DFT results

Within r²SCAN+rVV10, P21/c ZrO₂ with 6.25% of the cations replaced by La and 3.12% by Mo (fully relaxed, single Zr₂₉La₂MoO₆₄ SQS) is found to have a unit-cell angle β of 98.7 degrees and a V/N_cation of 35.63 Å3.